Formula & Space group & experimental value & Functional & Unit cell dimension a [Å] & b-axis lattice constant [Å] & Unit-cell edge length c [Å] & Calculated density [g/cm³] & Average nearest-neighbour interatomic distance [Å] & Minimum V–neighbor distance d_min [Å] \\
\hline
orthorhombic NaV₂O₅ & Cmcm & NaV2O5 (α', Pmn21): density 3.42 g/cm³ (directly measured density) & DFT-r2SCAN & 3.613 & 10.99 & 11.27 & 3.039 & 1.798 & 1.606 \\